First-principles data

At the rev-vdW-DF2 level, Ba3Sr3BiSb2Cl3 in Cm (remark: doubtful: it includes the strain energy of another functional's geometry) shows an energy of mixing ΔE_mix (reference states: BaSrSbCl and BaSrBiCl, both in space group R3m) of 0.164 meV per atom.